{"formula": "Ag3SbO4", "sg": "P-3m1", "xc": "r²SCAN", "ΔE_f [eV/atom]": -0.62}
{"formula": "CuNb2CS2", "sg": "P3m1", "xc": "r²SCAN", "ΔE_f [eV/atom]": -0.85}
{"formula": "RbAg2Cl3", "sg": "Cmcm", "xc": "r²SCAN+rVV10", "ΔE_f [eV/atom]": -1.15}
{"formula": "Ag2GeTeS2", "sg": "Imm2", "xc": "r²SCAN", "ΔE_f [eV/atom]": -0.23}
{"formula": "SrCuP", "sg": "P63/mmc", "xc": "r²SCAN", "ΔE_f [eV/atom]": -0.96}
{"formula": "CuNbO3", "sg": "C2/m", "xc": "r²SCAN+U", "ΔE_f [eV/atom]": -2.25}
{"formula": "Au4In3Sn2Sb", "sg": "P3m1", "xc": "GGA-PBEsol", "ΔE_f [eV/atom]": -0.18}
{"formula": "α-vanadyl sulfate", "xc": "r²SCAN+U+rVV10", "ΔE_f [eV/atom]": -1.90, "experimental value": "VO(SO4) (phase not stated): formation enthalpy = -312.5 kcal/mol (298 K)"}
{"formula": "Mg2Ge2AsP3", "sg": "C2", "xc": "r²SCAN", "ΔE_f [eV/atom]": -0.39}
{"formula": "orthorhombic BaZn2As2", "xc": "r²SCAN", "ΔE_f [eV/atom]": -0.84}
{"formula": "AuGa", "sg": "Pnma", "xc": "GGA-PBEsol", "ΔE_f [eV/atom]": -0.25}
{"formula": "As2TeSe2", "sg": "C2/m", "xc": "r²SCAN+rVV10", "ΔE_f [eV/atom]": -0.09}
{"formula": "ordered ZnSe0.2S0.8", "sg": "P3m1", "xc": "r²SCAN+rVV10", "ΔE_f [eV/atom]": -0.93}
{"formula": "ordered Hg0.8Cd0.2Te", "sg": "P3m1", "xc": "r²SCAN+rVV10", "ΔE_f [eV/atom]": -0.22}
{"formula": "Y3Ni4As4", "sg": "Immm", "xc": "r²SCAN", "ΔE_f [eV/atom]": -0.98}
{"formula": "Th3AsN3", "sg": "R-3", "xc": "r²SCAN", "ΔE_f [eV/atom]": -1.82}
{"formula": "As2TeS2", "sg": "C2/m", "xc": "rev-vdW-DF2", "ΔE_f [eV/atom]": -0.10}
{"formula": "NiTiTeO6", "sg": "P-31c", "xc": "r²SCAN+U", "ΔE_f [eV/atom]": -1.86}
{"formula": "Th2Cu2Pb", "sg": "Cmmm", "xc": "r²SCAN", "ΔE_f [eV/atom]": -0.31}
{"formula": "HfZn3Ga3", "sg": "R-3m", "xc": "r²SCAN", "ΔE_f [eV/atom]": -0.19}
{"formula": "Hf2Zr2O", "sg": "P4/mmm", "xc": "r²SCAN", "ΔE_f [eV/atom]": -1.16}
{"formula": "monoclinic silver telluride", "xc": "r²SCAN", "ΔE_f [eV/atom]": -0.10, "experimental value": "formation enthalpy = -36 kJ/mol, or -0.124 eV/atom (monoclinic, 298 K)"}
{"formula": "Ca5Sb3", "sg": "P63/mcm", "xc": "GGA-PBEsol", "ΔE_f [eV/atom]": -1.03}
{"formula": "Cr2(PO4)(P2O7)", "sg": "Cc", "xc": "HSE", "ΔE_f [eV/atom]": -2.22}